First-principles data

r²SCAN predicts that GaAl$_3$Rh$_4$Ge$_2$ (Cm) has a Ga–neighbour distance averaged over the 11 closest atoms of 2.788 Å and an Al–neighbour distance averaged over the 11 closest atoms of 2.770 Å.